Calculated properties

| compound | symmetry | case | theory | remark | result |
|---|---|---|---|---|---|
| AuAg3CsRbSb2 | #8 | - | HSE | - | V/N 39.3 Å^3/atom |
| scandium indium gallium nitride Sc2InGaN4 | #38 | -3.6% uniaxial strain along [100], other dimensions held | GGA-PBEsol | - | calculated E_g^dir 2.027 eV |
| Al4InP2N3 | #160 | - | PET-OMat-S (machine-learned potential) | - | bulk elastic modulus 111 GPa |
| intermetallic TiRu2Ni | #123 | - | r²SCAN+rVV10 | - | average DOS within approximately ±0.2 eV of the Fermi level 0.916 states/eV per atom; Fermi-surface average of v_F 4.177 10⁵ m/s |
| Ga2SrB2N | #139 | - | SevenNet-0 (machine-learned potential) | - | G_VRH 12.76 GPa; E_Hill 36.53 GPa; elastic tensor component C11 103.2 GPa; elastic tensor component C12 90.43 GPa; elastic tensor component C13 67.58 GPa; elastic tensor component C33 146.8 GPa |
| germanium(IV) selenide | #140 | - | r²SCAN | doubtful: differences from other cells or methods may come from unequal k-meshes, smearings or other settings; without LO-TO splitting | top zone-centre optical mode 264 cm⁻¹ |
| MoSeTe | #6 | - | rVV10 | without LO-TO splitting | top zone-centre optical mode 300 cm⁻¹ |
| intermetallic TiMoRu | #129 | - | r²SCAN | - | ρλ along the c-axis 22.74 10⁻¹⁶ Ω m² |
| Cd3HgS3Se | Pm | - | HSE | - | formation energy -0.65 eV per atom |
| barium manganese tungsten oxide BaMnWO6 | #149 | +2% uniaxial strain along [11-20] | HSE | - | V/N 14.4 Å^3/atom |
| zirconium gold bromide ZrAuBr6 | #2 | - | HSE06+D3(BJ) | - | V/N 28.4 Å^3/atom |
| hafnium ruthenium carbide Hf2Ru6C | #225 | - | r²SCAN | - | average DOS within approximately ±0.2 eV of the Fermi level 0.839 states/eV per atom |
| Cs3PS3 | R3m | - | MACE-MPA-0 (machine-learned potential) | - | V/N 35.9 Å^3/atom |
| NaBiTi2O6 | P4mm | - | GGA-PBEsol | - | formation energy -2.49 eV per atom |
| La2Rh2AlSi | P4mm | - | HSE | - | average DOS within approximately ±0.2 eV of the Fermi level 0.366 states/eV per atom; G_VRH 43.34 GPa; E_Hill 106.8 GPa; elastic tensor component C11 167.8 GPa; elastic tensor component C12 62.77 GPa; elastic tensor component C13 36.35 GPa |
| V2Co | I4/mcm | - | vdW-DF-cx | without LO-TO splitting | top zone-centre optical mode 400 cm⁻¹ |